Computed values

When ZrSiO4 (I41/amd) is measured, the band gap is 6.5 eV (body-centred tetragonal, approximate experimental value). At the SCAN level, zircon-type ZrSiO$_4$ shows a theoretical largest spacing between adjacent energy levels near the Fermi level of 5.219 eV and a theoretical energy separation between the highest filled and lowest empty states of 5.219 eV.
At the HSEsol level, the Gd1 La2 O3 (10$\bar{1}$0) surface (P$\bar{3}$m1, No. 164) (12.2 Å film) (remark: doubtful: the result may have an error that comes from the set-up or the analysis) shows a maximum site-projected spin moment of 6.992 μB.
At the SCAN level, the (100) surface of YbCoO3 (Pnma) (10.8 Å film) (remark: doubtful: it includes the strain energy of another functional's geometry) shows a surface energy per unit area of 2.0 J m-2.
According to DFT (r2SCAN), Fe replacing Si ($\mathrm{Fe_{Si}}$) in orthorhombic dicobalt silicide (1 in 8) has a substitutional energy of 1.3 eV.
According to MVS, Y replacing Hf ($\mathrm{Y_{Hf}}$) (site 1 of 2) in Ge1 Hf3 O8 (P2/m, No. 10) (1 in 6) has a net spin magnetisation per cell of 1.003 μB and a maximum site-projected spin moment of 0.699 μB.
At the DFT (r2SCAN) level, As2 Ca1 Sr1 Zn1 (Cmc2$_1$, No. 36) shows an average electron effective mass of 0.32 m0.
According to DFT-PBEsol, the Ga1 Ni1 V4 (100) surface (Cmmm, No. 65) (7.8 Å film) has a surface energy per unit area of 2.5 J m-2.
According to DFT (LDA), the Ga1 Mg1 N1 O1 (100) surface (Pca2$_1$, No. 29) (11.2 Å film) has an electron affinity (EA) of 3.7 eV.
According to DFT (r2SCAN), O replacing N ($\mathrm{O_{N}}$) (site 2 of 2) in Al8 C3 N4 (R$\bar{3}$m, No. 166) (1 in 12) has a density of states within about 0.4 eV of the Fermi energy of 0.090 states/eV per atom.
According to N12, C1 Hf5 N4 (I4/mmm, No. 139) has a theoretical E$_g$ of 0.0 eV.
According to SG4, Au replacing Ag ($\mathrm{Au_{Ag}}$) (next to 7 Ag and 6 Cu) in Ag5 Cu3 (Pmm2, No. 25) (1 in 20) has a density of states within about 0.4 eV of the Fermi energy of 0.283 states/eV per atom.
At the r2SCAN+rVV10 level, the neutral F self-interstitial ($\mathrm{F_{i}}$) in Cs1 F3 V1 (Pm$\bar{3}$m, No. 221) (30-atom cell, from the pure elements) shows an energy of formation of -1.3 eV.